Computed values

compound; symmetry; system; measured; theory; remark; result
Cu2O; Pn-3m; Hg substituting for Cu, 1 in 16; undoped Cu2O (Pn-3m): band gap 2.0 eV (0 K); hybrid DFT (HSE06); -; "theoretical maximum gap around the Fermi energy 0.936 eV; theoretical E_LUMO − E_HOMO 0.000 eV"
HgCdSSe; P3m1; -; -; vdW-DF-cx; -; theoretical E_gap 0.00 eV
tetragonal FeTe; P4/nmm; -; ordered moment 2.3 μB (for Fe, approximate); DFT-PBE; -; "density of states within about 0.2 eV of the Fermi energy 0.686 states/eV per atom; average Fermi velocity 3.119 10⁵ m/s; DOS spin polarization near EF 12.96 %; largest local spin magnetic moment μ_spin 1.964 μB"
double perovskite WMgCa2O6; -; -; -; SCAN; doubtful: it includes the strain energy of another functional's geometry; formation energy per atom -3.05 eV per atom
ScInAlN3; P3m1; (11-20) surface, 9.4 Å film; -; PW91; -; IP 4.38 eV
zinc-blende ZnO; -; (110) surface plane, film thickness 4.9 Å; -; DFT-PBE; -; "avg. NN distance rNN 1.914 angstrom; film thickness measured between the outermost atomic centers 3.277 angstrom; min. internuclear distance 1.876 angstrom"
Cd3SSe2; Imm2; (010) surface plane, film thickness 12.7 Å; -; DFT (r2SCAN); -; CBM depth below vacuum 4.36 eV
Ti2CN; P4/mmm; (110) surface plane, film thickness 6.4 Å; -; DFT-PBE; doubtful: it includes the strain energy of another functional's geometry; γ_surf 1.35 J m-2
Ni2Ti2GeSi; Pmn21; (100) surface plane, film thickness 7.4 Å; -; MACE-MPA-0 (machine-learned potential); -; γ_surf 2.24 J m-2
half-Heusler CoZrSb; -; (110) surface plane, film thickness 10.8 Å; -; DFT (r2SCAN); -; IP 4.01 eV
Ta3Ge5Si; C2; (001) surface plane, film thickness 20.3 Å; -; DFT (r2SCAN); -; electron work function 4.51 eV
AgLiCl2; R3m; -; -; DFT-PBEsol; -; mean atomic volume 22.9 Å³ per atom
Ni2LuB2C; I4/mmm; -; -; PET-OMat-S (machine-learned potential); -; mean atomic volume 10.5 Å³ per atom
TiIrO4; Cmmm; (010) surface, 9.8 Å film; -; DFT-PBE; -; "avg. NN distance rNN 1.940 angstrom; film thickness measured between the outermost atomic centers 9.029 angstrom; min. internuclear distance 1.825 angstrom"
HfZn2GeO6; R3; -; -; DFT-PBE; -; formation energy per atom -2.07 eV per atom
SnPb2O3; P21/m; isolated sheet, 1-layer; -; rev-vdW-DF2; -; CBM depth below vacuum 2.44 eV